GGA-PBEsol run on CuO in P4₂/mmc, +2.4% uniaxial strain along [001], other dimensions held finished: resistivity from phonons at 300 K (in the basal plane) = 42.84 μΩ cm, resistivity from phonons at 300 K (along c) = 20.94 μΩ cm, electron-phonon coupling constant λ = 0.385, electrons' mean free path at 300 K = 4.007 nm
optB88-vdW run on AgTi₂ in I4/mmm finished: theoretical band gap = 0.00 eV
PBEsol+DMFT run on NaRhS2 in R-3m finished: theoretical band gap = 1.35 eV
r²SCAN run on BaLaCu2Zn2 in P-3m1 finished: resistivity times mean free path, ρλ (along c) = 27.38 10⁻¹⁶ Ω m²